1. isolated Re adatom on Co(0001): r2SCAN+rVV10 (remark: this method missed its lab check on metal adatoms) adsorption energy from the free atom (negative if bound) -4.310 eV
2. a single Au adatom on graphene under 3% of biaxial tension: rev-vdW-DF2 (remark: the same calculation in r2SCAN+rVV10 missed its lab check on metal adatoms) adsorption energy from the free atom (negative if bound) -0.436 eV
3. single Mo adatom on monolayer WSe2 under 1.5% of biaxial tension: PBEsol (remark: the same calculation in r2SCAN+rVV10 missed its lab check on metal adatoms; a closer site of lower spin may have been missed) adsorption energy from the free atom (negative if bound) -1.003 eV
4. isolated Mg adatom on W(100): r2SCAN+rVV10 (remark: this method missed its lab check on metal adatoms; the program warned about an electronic state; the slab's magnetism may be an artefact) adsorption energy from the free atom (negative if bound) -2.662 eV
5. isolated Os adatom on Pt(111): r2SCAN+rVV10 (remark: this method missed its lab check on metal adatoms; the program warned about an electronic state) adsorption energy from the free atom (negative if bound) -5.530 eV
6. isolated Ir adatom on Nb(110): r2SCAN+rVV10 (remark: this method missed its lab check on metal adatoms) adsorption energy from the free atom (negative if bound) -7.736 eV
7. individual H atom on an uncovered TaC(100) substrate: r2SCAN+rVV10 (remark: not checked against measurements) adsorption energy from the free atom (negative if bound) -2.475 eV
8. a single Co adatom on Au(111) under 1.5% of biaxial tension: r2SCAN+rVV10 (remark: this method missed its lab check on metal adatoms) adsorption energy from the free atom (negative if bound) -3.221 eV
9. isolated Pb atom adsorbed on the basal plane of single-layer 1T-PtSe2: rev-vdW-DF2 (remark: the same calculation in r2SCAN+rVV10 missed its lab check on metal adatoms) adsorption energy from the free atom (negative if bound) -1.783 eV
10. lone Co adatom on the Cu-alloyed Ru(0001) surface, with Cu in 25% of top-layer sites: PBEsol (remark: the same calculation in r2SCAN+rVV10 missed its lab check on metal adatoms; the added element's arrangement is assumed) adsorption energy from the free atom (negative if bound) -4.918 eV
11. lone W adatom on the Ga-alloyed Mo(110) surface, with Ga in 25% of top-layer sites: RPBE (remark: the same calculation in r2SCAN+rVV10 missed its lab check on metal adatoms; the added element's arrangement is assumed) adsorption energy from the free atom (negative if bound) -5.686 eV
12. isolated N adatom on Rh(111): RPBE (remark: not checked against measurements) adsorption energy from the free atom (negative if bound) -5.176 eV